First-principles data

surface reaction Al(CH3)2Cl* → Al(CH3)2* + Cl* on NiAl (110), Al/Ni-terminated, carrying 3.7 Cp per nm² beforehand, in-plane cell area 1.64 nm² by harmonic transition-state theory on r²SCAN+rVV10//rev-vdW-DF2 (remark: the same calculation in rev-vdW-DF2 missed its lab check on clean surfaces' barriers; only an estimate, as no saddle converged; may be too fast, as any rise to the separated fragments isn't counted) => base-10 logarithm of the forward reaction rate constant in s⁻¹ at 200 °C -2.9, base-10 logarithm of the forward reaction rate constant in s⁻¹ at 300 °C -0.2, base-10 logarithm of the forward reaction rate constant in s⁻¹ at 400 °C 1.7, base-10 logarithm of the reaction probability per incident gas molecule at 300 °C, if not blocked by the layer -11.0
Ga-Zn-O in the amorphous phase (Ga:Zn at. ratio 5:1), O atom (bonded to 2 Ga and 1 Zn; 2.65 Å from the defect) at interstitial H (charge +1; as a hydroxyl; nearest metals Ga at 2.5 Å, Ga at 2.5 Å, Ga at 2.8 Å, Zn at 3.1 Å and Zn at 3.3 Å) by r2SCAN meta-GGA (remark: such values missed their lab check; a learned potential made the glass) => nuclear quadrupole coupling constant C_Q of ¹⁷O 4.17 MHz, asymmetry parameter η of the electric field gradient tensor 0.58
amorphous In-Ga-Zn-O (In:Ga:Zn = 1:4:1), O atom (bonded to 2 In and 2 Ga at 1.82 to 2.22 Å), quenched sample no. 3, free of defects by HSE06 on r²SCAN geometries (remark: such values missed their lab check; a learned potential made the glass) => nuclear quadrupole coupling constant C_Q of ¹⁷O -2.27 MHz
α-Al2O3 (R-3c, rhombohedral), (O_i + Hf_Al) complex, charge 0, spin 1/2, about C1 symmetry, nucleus: O with 4 Al at 1.86 to 1.98 Å, 2.27 Å from the atom with the most spin by HSE06 hybrid DFT (remark: this charge is never the stable one) => principal component of A(¹⁷O) with the smallest absolute value -14.8 MHz, intermediate-magnitude principal value of the ¹⁷O hyperfine tensor -14.8 MHz, ¹⁷O HFC principal value Aii (greatest in magnitude) -34.6 MHz, core-polarization contribution to the ¹⁷O isotropic hyperfine coupling constant 4.94 MHz
H2 adsorbed on Si-terminated IrSi(011) (axes b < a < c) carrying 7.6 preadsorbed Si per nm², in-plane cell area 1.57 nm² by optB88-vdW//rev-vdW-DF2 (remark: the same calculation in rev-vdW-DF2 missed its lab check on clean surfaces) => adsorption energy, with more negative values meaning stronger binding -0.09 eV, change in E_ads with respect to the pristine surface (positive = less strongly bound) -0.03 eV
grain-boundary Sb in bcc Mo, S3 (112)[1-10] symmetric tilt boundary, areal solute density 1/0.73 nm⁻² by r2SCAN meta-GGA (remark: this method missed its lab check) => impurity segregation energy from substitutional solution in bulk molybdenum, energetically most favourable site (negative if bound) -0.32 eV
amorphous In-Ga-Zn-O (In:Ga:Zn = 2:3:1), In atom (bonded to 6 O; 3.70 Å from the defect) at interstitial H (charge +1; as a hydroxyl; nearest metals Ga at 2.4 Å, Ga at 2.7 Å, Ga at 2.7 Å, Ga at 3.4 Å and In at 3.5 Å) by HSE06 on r²SCAN geometries (remark: such values missed their lab check, which had only other elements; a learned potential made the glass) => ¹¹⁵In C_Q 178 MHz
LaAlO3 in non-crystalline form, one N2 molecule, most stable site in a single supercell, center 2.39 Å from the nearest unperturbed host atom, shortest guest–host distance d(N–Al) = 2.25 Å by r²SCAN on r²SCAN+rVV10 geometries (remark: not checked against measurements; a learned potential made the glass; bonds of the glass change) => solution energy (relative to the free gas, negative if bound) 0.95 eV
As1 Ga1, Rh_i, total spin moment of 1 μB in the 0 charge state and 0 μB in the -1 charge state by HISS (remark: other motions may carry the capture; one vibration describes it poorly; such barriers missed their lab check, and real ones can be far lower) => Marcus barrier for hole capture in charge state -1 0.34 eV
Ir(111) + 1/4 ML O (fcc hollows, 2×2), band of the umbrella of CH3 bonded to C (mixed with the C-C stretch of CH bonded to two C and Ru; bend of CH bonded to two C and Ru; one mode per cell) at the reacting site after the step Ru(EtCp)2 → C14H17Ru* + H* (Ru(EtCp)2 dissociates at a C-H bond of an ethyl's CH3), in-plane cell area of 1.0 nm² by r²SCAN+rVV10 (remark: not checked against measurements; the product may have lower forms) => IR intensity per cell with the field normal to the surface 0.1 km/mol
aqueous cleavage of the Si-O bond of Si(CH3)2(OH)-OH (a cluster model of a low-k organosilicate) by OH⁻, 3 extra explicit H2O, [etchant] = 1 M, associative pathway by ωB97M-V/SMD//B3LYP-D4 (remark: this method missed its lab check) => in vacuo electronic energy contribution to the free energy of activation at 25 °C -75.7 kJ/mol, ΔΔG‡_solv (continuum model, 25 °C) 65.5 kJ/mol, ZPE correction to the activation free energy at 25 °C 15.5 kJ/mol, finite-temperature enthalpy correction to the Gibbs free energy barrier (without ZPVE) at 25 °C -3.9 kJ/mol, −TΔ‡S (25 °C) 60.3 kJ/mol
bare Pt(111), surface Pt atom (bonded to 9 Pt, and to C of the adsorbate; 0.1 Å above the adsorbate-free surface's top heavy atom; one of 2 alike) beside intact adsorbed acetylacetone (enol), coverage 0.94 per nm² by r²SCAN+rVV10 => minimum Pt–Pt bond length 2.78 Å, longest Pt–Pt bond length 2.88 Å, Pt(surface)-C(adsorbate) bond distance 2.13 Å
rock salt GaN with Be on 8.33% of the cation sites and Sn on 8.33% of the cation sites, stress-free, one quasi-random Ga40Be4Sn4N48 cell by r²SCAN+rVV10 => ECN(N) 5.2, average bond length of N 2.062 Å
cleavage of one Cl atom from adsorbed SiCl2 to form SiCl* and Cl* on the Sc/Si termination of ScSi(010) (axes chosen so that c < a < b) by harmonic transition-state theory on r²SCAN+rVV10//rev-vdW-DF2 (remark: the same calculation in rev-vdW-DF2 missed its lab check on barriers; the saddle is mainly another motion than the bond's breaking) => base-10 logarithm of the forward reaction rate constant in s⁻¹ at 200 °C 12.4, base-10 logarithm of the forward reaction rate constant in s⁻¹ at 300 °C 12.4, base-10 logarithm of the forward reaction rate constant in s⁻¹ at 400 °C 12.4
2H-MoSe2, Ag_Mo by HSE06 hybrid DFT (remark: a charge may not be stable) => no-phonon line energy for hole trapping by the defect in charge state -2 1.15 eV, Franck-Condon shift dFC for capture of a hole by a center of charge -2 0.10 eV, mean energy of the phonons coupled to hole capture by a centre of charge -2 22 meV, lower limit of the Huang-Rhys parameter for hole capture at q = -2 4.5, classical barrier ΔEb for non-radiative hole capture in the -2 charge state 2.83 eV, emission maximum assuming radiative hole capture by a center of charge -2 1.05 eV
diffusion of the pair of substitutional Co and a vacancy on Rh sites in bulk CsCl-type RhAl by RPBE (remark: not checked against measurements) => migration activation energy 3.24 eV